First-principles data

Crystal & Space group & Case & Theory & Remark & Result \\
\hline
BaNi2P2O8 & R-3 & +1.5% biaxial strain in the (10-10) plane, other dimensions held & SevenNet-0 (machine-learned potential) & - & energy difference ΔE with respect to the unstrained lattice 2.478 meV/atom; mean biaxial stress (tension positive) 2.053 GPa \\
InGaSSe & P$\bar{6}$m2, #187 & (0001) plane strained biaxially by +2% & PBE+D3(BJ) & - & energy difference ΔE with respect to the unstrained lattice 5.629 meV/atom; mean biaxial stress (tension positive) 1.819 GPa \\
Ga$_2$AsSb & P3m1, #156 & (0001) plane strained biaxially by +3% & r²SCANh & doubtful: it includes the strain energy of another functional's geometry & energy difference ΔE with respect to the unstrained lattice 35.35 meV/atom \\
Sn2S3Se & Imm2 & -0.75% biaxial strain in the (001) plane & PET-OMat-S (machine-learned potential) & - & energy difference ΔE with respect to the unstrained lattice 0.569 meV/atom; mean biaxial stress (tension positive) -0.491 GPa \\
rock-salt MgO & - & (001) plane strained biaxially by +2.4% & PET-OMAD-S+D3(BJ) (machine-learned potential) & - & energy difference ΔE with respect to the unstrained lattice 10.95 meV/atom; mean biaxial stress (tension positive) 7.577 GPa \\
C & R$\bar{3}$m, #166 & (0001) plane strained biaxially by -1.6% & GFN1-xTB (tight binding) & - & energy difference ΔE with respect to the unstrained lattice 21.57 meV/atom; mean biaxial stress (tension positive) -25.75 GPa \\
SnSi$_5$C$_6$ & P3m1, #156 & under uniaxial strain of -1.5% in the [0001] direction & SevenNet-l3i5 (machine-learned potential) & - & energy difference ΔE with respect to the unstrained lattice 3.204 meV/atom; applied uniaxial stress (σ > 0 for tension) -6.016 GPa \\
RuCo3Si4 & R3 & +3% biaxial strain in the (0001) plane, other dimensions held & PBE & doubtful & energy difference ΔE with respect to the unstrained lattice 28.24 meV/atom \\
CaB$_6$ & Pm$\bar{3}$m, #221 & under uniaxial strain of -0.75% in the [001] direction & PBE & - & energy difference ΔE with respect to the unstrained lattice 0.834 meV/atom; applied uniaxial stress (σ > 0 for tension) -3.249 GPa \\
Ge4Si & Imma & -2.25% biaxial strain in the (010) plane & PBEsol & doubtful & energy difference ΔE with respect to the unstrained lattice 12.29 meV/atom \\
GaB$_5$P$_6$ & Cm, #8 & (001) plane strained biaxially by +0.75% & GFN1-xTB (tight binding) & - & energy difference ΔE with respect to the unstrained lattice 1.530 meV/atom; mean biaxial stress (tension positive) 2.361 GPa \\
Pb$_2$RuTaO$_6$ & P4/mmm, #123 & under uniaxial strain of +2% in the [001] direction & MACE-MPA-0 (machine-learned potential) & - & energy difference ΔE with respect to the unstrained lattice 2.727 meV/atom; applied uniaxial stress (σ > 0 for tension) 3.175 GPa \\